DFT results

4H-CSi, Pb_C, 4H phase, neutral defect on the C h site
functional: r2SCAN + T-matrix
remark: not checked against measurements
resonant phonon-scattering frequency: 3.1 THz

La/Al co-doped SrTiO3 perovskite (1 La replacing Sr and 1 Al replacing Ti per 4 f.u.), (001) thin film with +2% in-plane biaxial strain, most stable arrangement tested, P1 phase, a ≤ b in pseudocubic notation
functional: PBEsol on r2SCAN+rVV10 geometries
remark: not checked against measurements; for one orientation of the dopants
mean Born effective charge of Sr along a: 2.60 e
mean Born effective charge of Sr along b: 2.59 e
mean Born effective charge of Sr along c: 2.57 e
mean Born effective charge of La along a: 4.34 e
mean Born effective charge of La along b: 4.23 e
mean Born effective charge of La along c: 4.12 e